Relaxed structures from a DFT study of atomic H adsorbed on Ir(211) precovered with 2.2 (Cp) per nm²

They can include metastable forms and reference structures, such as a clean host or a free molecule. Learned potentials proposed many of the starting structures, and made any amorphous part.

A slab (C20H21Ir120), relaxed in rev-vdW-DF2 with the first 60 atoms held:
161
Lattice="13.643 0 0 -2.7286 13.3674 0 0 0 25" pbc="T T F"
Ir 6.822 0 6
Ir -0.273 1.337 6
Ir 6.276 2.674 6
Ir -0.819 4.01 6
Ir 5.73 5.347 6
Ir -1.364 6.684 6
Ir 5.184 8.02 6
Ir -1.91 9.357 6
Ir 4.639 10.694 6
Ir -2.456 12.031 6
Ir 2.183 0.446 6.788
Ir 8.732 1.782 6.788
Ir 1.637 3.119 6.788
Ir 8.186 4.456 6.788
Ir 1.091 5.792 6.788
Ir 7.64 7.129 6.788
Ir 0.546 8.466 6.788
Ir 7.094 9.803 6.788
Ir 0 11.139 6.788
Ir 6.549 12.476 6.788
Ir 11.187 0.891 7.575
Ir 4.093 2.228 7.575
Ir 10.642 3.565 7.575
Ir 3.547 4.901 7.575
Ir 10.096 6.238 7.575
Ir 3.002 7.575 7.575
Ir 9.55 8.912 7.575
Ir 2.456 10.248 7.575
Ir 9.004 11.585 7.575
Ir 1.91 12.922 7.575
Ir 0 0 8.363
Ir 6.549 1.337 8.363
Ir -0.546 2.674 8.363
Ir 6.003 4.01 8.363
Ir -1.091 5.347 8.363
Ir 5.457 6.684 8.363
Ir -1.637 8.02 8.363
Ir 4.912 9.357 8.363
Ir -2.183 10.694 8.363
Ir 4.366 12.031 8.363
Ir 9.004 0.446 9.151
Ir 1.91 1.782 9.151
Ir 8.459 3.119 9.151
Ir 1.364 4.456 9.151
Ir 7.913 5.792 9.151
Ir 0.819 7.129 9.151
Ir 7.367 8.466 9.151
Ir 0.273 9.803 9.151
Ir 6.822 11.139 9.151
Ir -0.273 12.476 9.151
Ir 4.366 0.891 9.938
Ir 10.914 2.228 9.938
Ir 3.82 3.565 9.938
Ir 10.369 4.901 9.938
Ir 3.274 6.238 9.938
Ir 9.823 7.575 9.938
Ir 2.729 8.912 9.938
Ir 9.277 10.248 9.938
Ir 2.183 11.585 9.938
Ir 8.732 12.922 9.938
Ir 13.344 1.34 10.72
Ir 6.25 2.676 10.722
Ir 12.802 4.011 10.721
Ir 5.707 5.342 10.727
Ir 12.252 6.673 10.73
Ir 5.159 8.006 10.721
Ir 11.707 9.352 10.716
Ir 4.608 10.685 10.712
Ir 11.159 12.02 10.715
Ir 4.066 13.365 10.714
Ir -0.029 11.132 11.45
Ir 2.158 0.448 11.461
Ir 8.71 1.788 11.457
Ir 1.617 3.126 11.479
Ir 8.166 4.459 11.479
Ir 1.075 5.777 11.479
Ir 7.621 7.11 11.475
Ir 0.527 8.453 11.454
Ir 7.063 9.789 11.455
Ir 6.521 12.474 11.456
Ir 11.194 0.894 12.274
Ir 4.106 2.225 12.318
Ir 10.649 3.563 12.323
Ir 3.551 4.895 12.296
Ir 10.098 6.229 12.287
Ir 3.016 7.552 12.291
Ir 9.56 8.894 12.275
Ir 2.449 10.272 12.29
Ir 8.996 11.61 12.284
Ir 1.91 12.922 12.27
Ir 6.557 1.336 13.107
Ir -0.547 2.678 13.102
Ir 6.005 4.012 13.132
Ir -1.087 5.349 13.136
Ir 5.472 6.676 13.115
Ir -1.638 8.017 13.122
Ir 4.906 9.358 13.115
Ir 11.452 10.682 13.147
Ir 4.372 12.022 13.092
Ir -2.721 13.357 13.093
Ir 8.962 0.424 13.751
Ir 1.889 1.741 13.758
Ir 8.432 3.08 13.767
Ir 0.776 7.153 13.764
Ir 7.321 8.492 13.758
Ir 0.237 9.797 13.77
Ir 6.803 11.133 13.773
Ir -0.322 12.449 13.751
Ir 1.297 4.45 13.898
Ir 7.854 5.786 13.907
Ir 2.627 8.901 14.503
Ir 9.176 10.22 14.486
Ir 4.328 0.838 14.557
Ir 10.867 2.175 14.569
Ir 3.722 3.518 14.559
Ir 10.285 4.868 14.563
Ir 3.207 6.246 14.618
Ir 9.73 7.6 14.557
Ir 2.145 11.536 14.629
Ir 8.698 12.865 14.634
H 3.609 7.798 15.457
C 1.446 4.444 16.072
C 8.039 5.846 16.086
H 4.521 12.5 16.142
H 0.163 0.55 16.154
C 5.452 0.507 16.349
C 12.725 0.597 16.276
C 2.498 3.411 16.339
C 3.442 12.582 16.257
C 11.96 1.859 16.375
C 9.126 4.855 16.376
C 2.117 5.739 16.411
C 8.671 7.175 16.381
H 0.437 4.274 16.467
H 7.035 5.648 16.484
C 4.057 0.179 16.595
C 10.575 1.481 16.598
H 2.227 2.394 16.624
C 1.254 12.06 16.647
C 7.823 13.36 16.648
H 5.959 1.419 16.669
H 12.427 2.782 16.725
H 8.889 3.849 16.721
C 3.747 4.048 16.676
C 3.506 5.497 16.709
C 10.359 5.548 16.657
C 10.075 6.995 16.656
H 8.082 8.023 16.732
C 2.587 11.52 16.714
C 9.177 12.869 16.713
H 1.552 6.594 16.784
H 0.357 11.513 16.934
H 6.953 12.784 16.959
H 2.896 10.55 17.099
H 9.521 11.909 17.095
H 3.37 0.794 17.178
H 9.852 2.071 17.163
H 4.572 3.577 17.214
H 11.213 5.122 17.185
H 10.714 7.719 17.161
H 4.155 6.185 17.25

A slab (C20H21Ir120), relaxed in rev-vdW-DF2 with the first 60 atoms held:
161
Lattice="13.643 0 0 -2.7286 13.3674 0 0 0 25" pbc="T T F"
Ir 6.822 0 6
Ir -0.273 1.337 6
Ir 6.276 2.674 6
Ir -0.819 4.01 6
Ir 5.73 5.347 6
Ir -1.364 6.684 6
Ir 5.184 8.02 6
Ir -1.91 9.357 6
Ir 4.639 10.694 6
Ir -2.456 12.031 6
Ir 2.183 0.446 6.788
Ir 8.732 1.782 6.788
Ir 1.637 3.119 6.788
Ir 8.186 4.456 6.788
Ir 1.091 5.792 6.788
Ir 7.64 7.129 6.788
Ir 0.546 8.466 6.788
Ir 7.094 9.803 6.788
Ir 0 11.139 6.788
Ir 6.549 12.476 6.788
Ir 11.187 0.891 7.575
Ir 4.093 2.228 7.575
Ir 10.642 3.565 7.575
Ir 3.547 4.901 7.575
Ir 10.096 6.238 7.575
Ir 3.002 7.575 7.575
Ir 9.55 8.912 7.575
Ir 2.456 10.248 7.575
Ir 9.004 11.585 7.575
Ir 1.91 12.922 7.575
Ir 0 0 8.363
Ir 6.549 1.337 8.363
Ir -0.546 2.674 8.363
Ir 6.003 4.01 8.363
Ir -1.091 5.347 8.363
Ir 5.457 6.684 8.363
Ir -1.637 8.02 8.363
Ir 4.912 9.357 8.363
Ir -2.183 10.694 8.363
Ir 4.366 12.031 8.363
Ir 9.004 0.446 9.151
Ir 1.91 1.782 9.151
Ir 8.459 3.119 9.151
Ir 1.364 4.456 9.151
Ir 7.913 5.792 9.151
Ir 0.819 7.129 9.151
Ir 7.367 8.466 9.151
Ir 0.273 9.803 9.151
Ir 6.822 11.139 9.151
Ir -0.273 12.476 9.151
Ir 4.366 0.891 9.938
Ir 10.914 2.228 9.938
Ir 3.82 3.565 9.938
Ir 10.369 4.901 9.938
Ir 3.274 6.238 9.938
Ir 9.823 7.575 9.938
Ir 2.729 8.912 9.938
Ir 9.277 10.248 9.938
Ir 2.183 11.585 9.938
Ir 8.732 12.922 9.938
Ir 13.344 1.34 10.72
Ir 6.25 2.676 10.722
Ir 12.802 4.011 10.721
Ir 5.707 5.342 10.727
Ir 12.252 6.673 10.73
Ir 5.159 8.006 10.721
Ir 11.707 9.352 10.716
Ir 4.608 10.685 10.712
Ir 11.159 12.02 10.715
Ir 4.066 13.365 10.714
Ir -0.029 11.132 11.45
Ir 2.157 0.448 11.462
Ir 8.71 1.788 11.457
Ir 1.617 3.126 11.479
Ir 8.166 4.459 11.479
Ir 1.075 5.777 11.479
Ir 7.621 7.11 11.475
Ir 0.527 8.453 11.454
Ir 7.062 9.789 11.454
Ir 6.521 12.474 11.456
Ir 11.194 0.894 12.273
Ir 4.106 2.224 12.318
Ir 10.649 3.563 12.322
Ir 3.551 4.894 12.296
Ir 10.098 6.229 12.287
Ir 3.015 7.552 12.291
Ir 9.56 8.894 12.275
Ir 2.449 10.272 12.29
Ir 8.996 11.61 12.285
Ir 1.91 12.922 12.269
Ir 6.557 1.336 13.107
Ir -0.546 2.678 13.102
Ir 6.005 4.012 13.132
Ir -1.088 5.349 13.135
Ir 5.471 6.676 13.115
Ir 12.005 8.017 13.122
Ir 4.906 9.358 13.115
Ir 11.451 10.682 13.147
Ir 4.371 12.022 13.093
Ir -2.722 13.357 13.094
Ir 8.963 0.424 13.751
Ir 1.889 1.741 13.757
Ir 8.432 3.08 13.767
Ir 0.775 7.153 13.764
Ir 7.32 8.492 13.758
Ir 0.237 9.796 13.77
Ir 6.801 11.132 13.772
Ir -0.322 12.449 13.751
Ir 1.297 4.45 13.897
Ir 7.853 5.785 13.906
Ir 2.626 8.901 14.503
Ir 9.176 10.219 14.486
Ir 4.329 0.838 14.557
Ir 10.873 2.177 14.567
Ir 3.721 3.518 14.559
Ir 10.284 4.868 14.563
Ir 3.206 6.246 14.618
Ir 9.73 7.6 14.557
Ir 2.142 11.536 14.629
Ir 8.695 12.865 14.636
H 3.609 7.798 15.457
C 1.444 4.445 16.071
C 8.036 5.846 16.085
H 4.515 12.475 16.148
H 0.154 0.481 16.165
C 5.457 0.499 16.347
C 12.716 0.556 16.275
C 2.493 3.41 16.338
C 3.436 12.568 16.259
C 11.983 1.839 16.364
C 9.121 4.853 16.374
C 2.116 5.739 16.411
C 8.671 7.174 16.381
H 0.434 4.277 16.465
H 7.032 5.65 16.482
C 10.529 0.011 16.648
C 4.06 0.185 16.595
C 10.589 1.499 16.597
H 2.22 2.394 16.62
C 1.243 12.067 16.647
H 5.972 1.408 16.665
H 12.475 2.751 16.708
H 8.882 3.847 16.717
C 3.744 4.045 16.677
C 3.505 5.495 16.709
C 10.355 5.543 16.657
C 10.074 6.991 16.656
H 8.083 8.023 16.733
C 2.57 11.515 16.717
C 9.139 12.852 16.722
H 1.553 6.595 16.784
H 0.339 11.528 16.929
H 6.912 12.825 16.947
H 2.868 10.542 17.104
H 9.454 11.886 17.111
H 3.379 0.807 17.179
H 9.888 2.107 17.17
H 4.567 3.573 17.215
H 11.208 5.115 17.186
H 10.714 7.714 17.162
H 4.155 6.182 17.251

A slab (C20H21Ir120), relaxed in rev-vdW-DF2 with the first 60 atoms held:
161
Lattice="13.643 0 0 -2.7286 13.3674 0 0 0 25" pbc="T T F"
Ir 6.822 0 6
Ir -0.273 1.337 6
Ir 6.276 2.674 6
Ir -0.819 4.01 6
Ir 5.73 5.347 6
Ir -1.364 6.684 6
Ir 5.184 8.02 6
Ir -1.91 9.357 6
Ir 4.639 10.694 6
Ir -2.456 12.031 6
Ir 2.183 0.446 6.788
Ir 8.732 1.782 6.788
Ir 1.637 3.119 6.788
Ir 8.186 4.456 6.788
Ir 1.091 5.792 6.788
Ir 7.64 7.129 6.788
Ir 0.546 8.466 6.788
Ir 7.094 9.803 6.788
Ir 0 11.139 6.788
Ir 6.549 12.476 6.788
Ir 11.187 0.891 7.575
Ir 4.093 2.228 7.575
Ir 10.642 3.565 7.575
Ir 3.547 4.901 7.575
Ir 10.096 6.238 7.575
Ir 3.002 7.575 7.575
Ir 9.55 8.912 7.575
Ir 2.456 10.248 7.575
Ir 9.004 11.585 7.575
Ir 1.91 12.922 7.575
Ir 0 0 8.363
Ir 6.549 1.337 8.363
Ir -0.546 2.674 8.363
Ir 6.003 4.01 8.363
Ir -1.091 5.347 8.363
Ir 5.457 6.684 8.363
Ir -1.637 8.02 8.363
Ir 4.912 9.357 8.363
Ir -2.183 10.694 8.363
Ir 4.366 12.031 8.363
Ir 9.004 0.446 9.151
Ir 1.91 1.782 9.151
Ir 8.459 3.119 9.151
Ir 1.364 4.456 9.151
Ir 7.913 5.792 9.151
Ir 0.819 7.129 9.151
Ir 7.367 8.466 9.151
Ir 0.273 9.803 9.151
Ir 6.822 11.139 9.151
Ir -0.273 12.476 9.151
Ir 4.366 0.891 9.938
Ir 10.914 2.228 9.938
Ir 3.82 3.565 9.938
Ir 10.369 4.901 9.938
Ir 3.274 6.238 9.938
Ir 9.823 7.575 9.938
Ir 2.729 8.912 9.938
Ir 9.277 10.248 9.938
Ir 2.183 11.585 9.938
Ir 8.732 12.922 9.938
Ir 13.348 1.333 10.727
Ir 6.251 2.667 10.729
Ir 12.802 3.996 10.723
Ir 5.704 5.336 10.717
Ir 12.252 6.676 10.714
Ir 5.155 8.011 10.715
Ir 11.702 9.358 10.715
Ir 4.608 10.7 10.717
Ir 11.161 12.031 10.725
Ir 4.071 13.365 10.723
Ir 2.16 0.451 11.475
Ir 8.717 1.772 11.478
Ir 1.624 3.105 11.48
Ir 8.171 4.442 11.457
Ir 1.072 5.779 11.455
Ir 7.614 7.119 11.453
Ir 0.517 8.459 11.457
Ir 7.067 9.802 11.457
Ir -0.026 11.142 11.455
Ir 6.52 12.484 11.48
Ir 11.186 0.901 12.286
Ir 4.094 2.23 12.291
Ir 10.65 3.567 12.323
Ir 3.554 4.901 12.318
Ir 10.097 6.233 12.274
Ir 3 7.575 12.29
Ir 9.553 8.883 12.287
Ir 2.472 10.23 12.289
Ir 9.01 11.603 12.279
Ir 1.924 12.947 12.291
Ir 0.001 0.005 13.126
Ir 6.557 1.343 13.123
Ir -0.538 2.676 13.132
Ir 6.009 4.015 13.139
Ir -1.088 5.345 13.105
Ir 5.46 6.682 13.103
Ir -1.637 8.029 13.09
Ir 4.912 9.357 13.088
Ir 11.458 10.689 13.144
Ir 4.356 12.031 13.127
Ir 8.423 3.142 13.767
Ir 1.332 4.487 13.764
Ir 7.86 5.795 13.756
Ir 0.765 7.126 13.755
Ir 7.35 8.463 13.773
Ir 0.257 9.797 13.777
Ir 6.794 11.098 13.758
Ir -0.309 12.44 13.76
Ir 8.944 0.426 13.904
Ir 1.845 1.762 13.909
Ir 9.175 10.232 14.489
Ir 2.067 11.563 14.523
Ir 4.283 0.842 14.553
Ir 10.822 2.22 14.562
Ir 3.734 3.556 14.558
Ir 10.316 4.931 14.562
Ir 3.203 6.244 14.587
Ir 9.77 7.613 14.64
Ir 2.663 8.923 14.59
Ir 8.656 12.862 14.56
H 2.618 11.808 16.02
C 9.135 0.442 16.084
C 2.045 1.792 16.088
H -1.286 7.622 16.155
C 11.391 7.134 16.27
H 5.601 8.183 16.301
C 3.133 0.8 16.376
C 9.739 1.782 16.372
C 2.68 3.12 16.379
C 11.217 5.667 16.357
C 4.544 7.954 16.441
C 7.513 12.841 16.383
H 8.133 0.225 16.477
H 1.043 1.595 16.491
C 9.802 5.436 16.597
C 3.997 6.63 16.561
C 2.552 6.766 16.612
C 2.245 8.225 16.619
C 3.511 8.932 16.59
C 11.458 0.195 16.659
C 4.364 1.492 16.654
C 11.145 1.637 16.658
H 9.121 2.614 16.709
C 4.084 2.938 16.653
H 2.087 3.96 16.74
H 12.032 5.015 16.678
C 9.166 6.782 16.652
C 10.194 7.789 16.722
H 7.308 11.83 16.737
H 0.187 13.151 16.703
H 4.587 5.772 16.877
H 3.685 9.967 16.877
H 8.132 6.94 16.954
H 1.325 8.632 17.037
H 1.875 6.038 17.058
H 10.112 8.801 17.114
H 5.226 1.057 17.162
H 11.757 2.369 17.189
H 4.723 3.648 17.179
H 9.394 4.601 17.168
H 9.599 13.149 17.171

A slab (C20H21Ir120), relaxed in rev-vdW-DF2 with the first 60 atoms held:
161
Lattice="13.643 0 0 -2.7286 13.3674 0 0 0 25" pbc="T T F"
Ir 6.822 0 6
Ir -0.273 1.337 6
Ir 6.276 2.674 6
Ir -0.819 4.01 6
Ir 5.73 5.347 6
Ir -1.364 6.684 6
Ir 5.184 8.02 6
Ir -1.91 9.357 6
Ir 4.639 10.694 6
Ir -2.456 12.031 6
Ir 2.183 0.446 6.788
Ir 8.732 1.782 6.788
Ir 1.637 3.119 6.788
Ir 8.186 4.456 6.788
Ir 1.091 5.792 6.788
Ir 7.64 7.129 6.788
Ir 0.546 8.466 6.788
Ir 7.094 9.803 6.788
Ir 0 11.139 6.788
Ir 6.549 12.476 6.788
Ir 11.187 0.891 7.575
Ir 4.093 2.228 7.575
Ir 10.642 3.565 7.575
Ir 3.547 4.901 7.575
Ir 10.096 6.238 7.575
Ir 3.002 7.575 7.575
Ir 9.55 8.912 7.575
Ir 2.456 10.248 7.575
Ir 9.004 11.585 7.575
Ir 1.91 12.922 7.575
Ir 0 0 8.363
Ir 6.549 1.337 8.363
Ir -0.546 2.674 8.363
Ir 6.003 4.01 8.363
Ir -1.091 5.347 8.363
Ir 5.457 6.684 8.363
Ir -1.637 8.02 8.363
Ir 4.912 9.357 8.363
Ir -2.183 10.694 8.363
Ir 4.366 12.031 8.363
Ir 9.004 0.446 9.151
Ir 1.91 1.782 9.151
Ir 8.459 3.119 9.151
Ir 1.364 4.456 9.151
Ir 7.913 5.792 9.151
Ir 0.819 7.129 9.151
Ir 7.367 8.466 9.151
Ir 0.273 9.803 9.151
Ir 6.822 11.139 9.151
Ir -0.273 12.476 9.151
Ir 4.366 0.891 9.938
Ir 10.914 2.228 9.938
Ir 3.82 3.565 9.938
Ir 10.369 4.901 9.938
Ir 3.274 6.238 9.938
Ir 9.823 7.575 9.938
Ir 2.729 8.912 9.938
Ir 9.277 10.248 9.938
Ir 2.183 11.585 9.938
Ir 8.732 12.922 9.938
Ir 13.345 1.329 10.731
Ir 6.254 2.66 10.721
Ir 12.799 4 10.716
Ir 5.704 5.339 10.713
Ir 12.25 6.675 10.714
Ir 5.151 8.019 10.717
Ir 11.7 9.363 10.72
Ir 4.61 10.697 10.726
Ir 11.166 12.028 10.721
Ir 4.07 13.365 10.723
Ir 2.168 0.434 11.477
Ir 8.716 1.769 11.478
Ir 1.622 3.107 11.456
Ir 8.165 4.441 11.457
Ir 1.068 5.785 11.451
Ir 7.609 7.121 11.455
Ir 0.514 8.466 11.461
Ir 7.055 9.801 11.466
Ir -0.031 11.145 11.479
Ir 6.524 12.483 11.474
Ir 11.185 0.901 12.285
Ir 4.101 2.231 12.323
Ir 10.645 3.565 12.318
Ir 3.548 4.895 12.272
Ir 10.098 6.235 12.269
Ir 3.004 7.548 12.287
Ir 9.556 8.882 12.29
Ir 2.461 10.266 12.282
Ir 9.01 11.606 12.28
Ir 1.909 12.935 12.284
Ir 0.004 0.005 13.125
Ir 6.554 1.335 13.129
Ir -0.54 2.678 13.14
Ir 6.011 4.013 13.106
Ir 12.55 5.343 13.103
Ir 5.461 6.686 13.094
Ir 12.004 8.021 13.085
Ir 11.445 10.701 13.14
Ir 4.366 12.045 13.124
Ir 4.918 9.361 13.163
Ir 1.871 1.807 13.765
Ir 8.42 3.144 13.766
Ir 1.305 4.459 13.754
Ir 7.868 5.794 13.753
Ir 0.796 7.121 13.773
Ir 7.361 8.456 13.777
Ir 0.239 9.768 13.761
Ir 6.804 11.113 13.762
Ir 8.946 0.428 13.908
Ir -0.337 12.453 13.902
Ir 2.608 8.889 14.495
Ir 9.178 10.233 14.491
Ir 4.267 0.884 14.561
Ir 10.825 2.225 14.559
Ir 3.771 3.593 14.559
Ir 10.317 4.931 14.56
Ir 3.212 6.256 14.634
Ir 9.773 7.609 14.64
Ir 2.101 11.541 14.556
Ir 8.663 12.867 14.563
H 4.328 9.274 14.856
C 9.139 0.445 16.085
H -1.278 7.635 16.148
C -0.15 12.47 16.081
H 5.763 6.34 16.162
C 4.675 4.352 16.348
C 11.235 5.673 16.347
C 4.809 5.825 16.266
C 11.401 7.142 16.263
C 3.177 0.445 16.368
C 9.743 1.786 16.37
C 0.961 11.506 16.379
C 7.518 12.844 16.385
H 8.139 0.229 16.484
H -1.151 12.25 16.476
C 3.269 4.082 16.596
C 9.824 5.433 16.599
C 11.462 0.201 16.661
C 4.583 0.306 16.657
H 2.554 1.275 16.701
C 11.149 1.641 16.657
H 9.124 2.618 16.706
H 5.51 3.72 16.659
H 12.057 5.024 16.657
C 2.597 5.41 16.651
C 3.594 6.444 16.723
C 9.18 6.775 16.659
C 10.202 7.788 16.721
H 0.762 10.493 16.732
H 7.313 11.834 16.74
C 2.175 12.233 16.655
H 1.554 5.542 16.935
H 8.149 6.931 16.97
H 3.478 7.454 17.112
H 10.113 8.8 17.113
H 5.191 1.041 17.189
H 11.763 2.375 17.182
H 2.888 3.238 17.173
H 9.428 4.597 17.177
H 3.046 11.823 17.167
H 9.603 13.158 17.175
